Compound	System	Method	Remark	Result
thermal ALD of CuAl2 on Al-terminated θ-CuAl2(001) from Cu(hfac)(vtms), then Al(CH3)2Cl, then H2	doses: 10 Pa for 2 s then 100 Pa for 10 s then 100 Pa for 10 s, with 5 s purges, hfac: hexafluoroacetylacetonate, vtms: vinyltrimethylsilane, SiC5H12	a mean-field microkinetic model on rev-vdW-DF2 (worse than guessing on published processes)	this model missed its lab check; the model has no sink for the precursor's carbon, so any that stays limits growth; saturation is unsure, as dense layers rebuild the surface; no growth of CuAl2, with solid Al2O3 favoured; that may be false, as this functional puts deposition too far uphill; not yet steady	net Al growth per cycle (300 °C) 0.00 atoms/nm²; net Cu growth per cycle (300 °C) 0.00 atoms/nm²
thermal ALD cycle TiCl$_{4}$ → Al(N(CH$_{3}$)$_{2}$)3 → H$_{2}$ for Al$_{3}$Ti on the Al-terminated (110) face of Al$_{3}$Ti	doses: 10 Pa for 2 s then 100 Pa for 10 s then 100 Pa for 10 s, with 5 s purges	a mean-field microkinetic model on r2SCAN+rVV10//rev-vdW-DF2 (worse than guessing on published processes)	this model missed its lab check; saturation is unsure, as dense layers rebuild the surface; etching, with solid C favoured; that may be false, as this functional puts deposition too far uphill; the amount may depend on the film's assumed reach	net Al growth per cycle (300 °C) -11 atoms/nm²; net Ti growth per cycle (300 °C) -3.8 atoms/nm²